First-principles data

## MgCuAg in Imma
r2SCAN results
remark: doubtful: it includes the strain energy of another functional's geometry
energy of mixing from MgCu2 and MgAg2 in the Fd-3m structure: 30.03 meV/atom